AgAl3Au4Ca2 (space group No. 21) by HISS => density of states within about 0.4 eV of the Fermi level 0.330 states/eV per atom
MoRu4Al3 (space group P4/mmm), neutral Mo vacancy, 32-atom cell by optB88-vdW => density of states within about 0.4 eV of the Fermi level 0.652 states/eV per atom